1. glassy Si₂N₂O, reaction Si-N + CH3OH → Si-OCH3 + H-N of one molecule with one Si-N bond, one 1.73 Å Si-N bond singled out for a low TS, attacked Si center bearing 1 O and 3 N, outgoing N attached to 3 Si with its other bonds 93° and 156° from the one that breaks: r2SCAN+rVV10 (remark: a learned potential made the glass; the attacked bond doesn't fully break; a higher saddle may lie on the way) zero-point correction to the transition-state energy (relative to the free gas and the empty glass) 0.01 eV
2. tetragonal Pt₂Si (diplatinum silicide) (space group I4/mmm), freestanding 1.83-nm-thick (112)-oriented thin film, at 300 K, for charge transport in the [111̄] direction in a slab of 9 atomic planes: RPBE on rescaled r2SCAN geometries (remark: not checked against measurements) ballistic conductance per width (Fermi level shifted by -0.2 eV) 11.7 G₀/nm, ballistic conductance per width (Fermi level shifted by -0.1 eV) 11.8 G₀/nm, ballistic conductance per width (Fermi level shifted by +0.1 eV) 13.6 G₀/nm, ballistic conductance per width (Fermi level shifted by +0.2 eV) 13.6 G₀/nm
3. reaction 4 Ti(CH₃)Cl₃(g) + Al(CH₃)₃(g) → TiAl(s) + 3 TiCl₄(g) + 7 CH₃(g): ωB97M(2) with measured sublimation enthalpies and rev-vdW-DF2's formation energy of the solid (remark: the same calculation in ωB97M-V missed its lab check) reaction enthalpy at 298 K 11.08 eV
4. vacuum-separated HfO₂ (001) slab containing 6 cation planes and constructed from the non-centrosymmetric orthorhombic structure (space group Pca2_1), bulk P ∥ c, 4 H₂O/face taken up in a 26 Å² cell, P+ and P− faces as cut: r2SCAN+rVV10 (remark: not checked against measurements; the film left that phase as it relaxed, and what it became depends on the search) magnitude of the shear excess stress per face along the cell's 5.01 Å edge 0.21 N/m
5. single tantalum adatom on the bare NiSi(010) surface indexed in the Pnma setting with b as the smallest lattice parameter: r2SCAN+rVV10 (remark: a lower site may have been missed; probably depends on the cell's size; the thin slab distorts; the surface is metastable, as it has a lower form) distance to the nearest Ni atom (at the easiest hop's saddle) 2.36 Å, height above the clean surface's outermost atom (at the easiest hop's saddle) 0.31 Å, Bader charge (at the easiest hop's saddle) 1.04 e, magnitude of its Hirshfeld spin moment (at the easiest hop's saddle) 0.00 μB
6. clean Cu(111), O atom (in C4H10AlO; bonded to C and Al, and to Cu of the surface) of the adsorbed product of the step AlMe2(OiPr) → AlMe(OiPr)* + Me*, surface coverage 1.14 nm⁻²: r2SCAN on r2SCAN+rVV10 geometries (remark: the product may have lower forms) Bader charge of O (ground state) -1.35 e, Bader charge of O (with the core hole, counting its charge) -0.81 e, adsorbate's gain of Bader electrons with the core hole (which overstates the charge transfer) 0.55
7. monoclinic zirconia, defect pair of a Cl dopant on an O site and an Al dopant on a Zr site, charge +1, spin 1/2, on the O site with 3 Zr at a mean 2.09 Å, about C1 symmetry, nucleus: O with 3 Zr at 2.17 to 2.24 Å, with the most spin: DD-PBE0 on HSE06 geometries (remark: this charge is never the stable one) isotropic ¹⁷O hyperfine coupling a -46.0 MHz, axial ¹⁷O hyperfine coupling b (A∥ = a + 2b) -118 MHz, quadrupole coupling eQVzz/h of ¹⁷O -12.5 MHz, net spin on the atom (in its Voronoi cell) 0.768 electrons
8. beta-silicon nitride, Pd dopant on a Si site, charge +1, spin 1/2, about Cs symmetry, nucleus: N with 3 Si at 1.73 to 1.74 Å, 4.51 Å from the atom with the most spin, mean of 2 alike: HSE06 principal ¹⁴N hyperfine value (smallest in size) 1.91 MHz, principal ¹⁴N hyperfine value (middle in size) 1.98 MHz, principal ¹⁴N hyperfine value (largest in size) 7.98 MHz, core-polarization part of the isotropic ¹⁴N hyperfine coupling -1.92 MHz
9. hydroxyl-terminated beta-Ga₂O₃ (010) surface carrying 5.8 OH/nm² at terminal sites and 5.8 OH/nm² at bridging sites, F atom (bonded to Ga of the surface; accepting an H bond from O) of reacted HF (split into F (on Ga) and H2O (with OH from the slab, with no bond to the surface)), surface coverage 0.73 nm⁻²: PBEsol ΔSCF on r2SCAN+rVV10 geometries (remark: its lab check passed, but had no case like this; other products may be lower) core-level F 1s binding energy (from the vacuum level of the adsorbate-free surface, calibrated to one measured line) 689.35 eV
10. Al(CH3)2Cp(ads) → Al(CH3)Cp(ads) + CH₃(ads) on NiAl(110) with mixed Al/Ni termination: harmonic transition-state theory on optB88-vdW//rev-vdW-DF2 (remark: the same calculation in rev-vdW-DF2 missed its lab check on barriers; an adsorbate's ring lies on the surface, and has nearly left its metal) log10 of the forward rate constant in s⁻¹ (200 °C) 11.3, log10 of the forward rate constant in s⁻¹ (300 °C) 11.7, log10 of the forward rate constant in s⁻¹ (400 °C) 12.0
11. molybdenite (molybdenum disulfide) (space group P6₃/mmc), defect pair of H in an interstitial position and a Se dopant on a S site, 2H polytype, at the measured lattice, charge 0, C1 symmetry, local vibrational mode: the highest of 3, mainly a stretch of S-H: HSE06 harmonic wavenumber 2235 cm-1
12. O interstitial near where Al₂SiO₅ meets the (0001) face of GaN, 1.3 Å deep in amorphous Al₂SiO₅, from the N-face GaN(0001̄) interface (no. 2), bonded to 2 Al and 1 Si (charge +2) or to 3 Al (charge -2): HSE06 (remark: one site in one model; one charge is only metastable; the glass itself may hold the carrier; the defect moves or rebonds away from this site; this method missed its lab check) vertical level above valence band of GaN (charge +2 to +1) 0.83 eV, relaxation energy after the vertical transition (charge +2 to +1) 1.41 eV, mass-weighted displacement ΔQ between the charge states (+2/+1) 3.2 amu^½ Å
13. cubic ordered Mg₀.₇₅Cd₀.₂₅Te (space group P4̄3m), Si dopant on a Cd site, ordered phase of the alloy, optimal growth conditions for incorporation, chemical potentials of 0 eV (Si) and -0.87 eV (Cd) relative to their elemental references: r2SCAN+rVV10 with HSE06 band edges (remark: not checked against measurements) formation energy with Fermi level at valence band top (charge +2) -0.80 eV, formation energy with Fermi level at valence band top (charge +1) 0.32 eV, formation energy with Fermi level at valence band top (charge 0) 1.80 eV, formation energy with Fermi level at valence band top (charge -1) 4.48 eV, formation energy with Fermi level at valence band top (charge -2) 7.74 eV, formation energy with Fermi level in mid gap 1.70 eV
14. amorphous mixed oxide of indium, gallium and zinc in the atomic proportions 5:1:6, O atom (bonded to 2 In and 3 Zn; 3.85 Å from the defect) at interstitial H (charge +1; as a hydroxyl; nearest metals Ga at 2.6 Å, In at 2.7 Å, In at 2.8 Å, In at 2.9 Å and Zn at 3.3 Å): HSE06 on r2SCAN geometries (remark: such values missed their lab check; a learned potential made the glass) quadrupole coupling C_Q of ¹⁷O 2.97 MHz
15. amorphous Ga-Zn oxide (Ga:Zn = 2:1), Ga atom (bonded to 4 O; 3.39 Å from the defect) at an O vacancy (charge +2; the missing O was bonded to 2 Ga and 1 Zn; nearest metals Ga at 1.9 Å, Ga at 2.1 Å, Zn at 2.5 Å, Ga at 3.4 Å and Ga at 3.5 Å): LAK on r2SCAN geometries (remark: such values missed their lab check; a learned potential made the glass) quadrupole coupling C_Q of ⁷¹Ga 25.3 MHz
16. hydrogenated amorphous silicon carbide (SiC:H) with 42% H (modelled as Si40C44H60), reaction Si-H + CH3OH → Si-OCH3 + H2 of one molecule with one Si-H bond, at one 1.5 Å bond picked for a low transition state and for a low product, with the attacked Si bonded to 1 H and 3 C, and the leaving H to 1 Si: r2SCAN+rVV10 (remark: not checked against measurements; the glass is a bond-switching model) energy of the molecule beside the bond before it reacts (relative to the free gas and the empty glass) -0.24 eV